At the r2SCAN on r2SCAN+rVV10 geometries level, a surface Zr atom (bonded to 6 O, and to O of the adsorbate; 1.3 Å below the adsorbate-free surface's top heavy atom) beside reacted dicobalt hexacarbonyl tert-butylacetylene (rearranged) on hydroxyl-covered monoclinic ZrO2(-111) with a bridging OH density of 4.5 × 10¹⁴ cm⁻² (0.75 nm⁻² coverage) (remark: other products may be lower) shows a net Bader charge of the zirconium atom in the ground state of 2.66 e and a net Bader charge of the core-ionized zirconium atom, core-hole charge included of 2.69 e.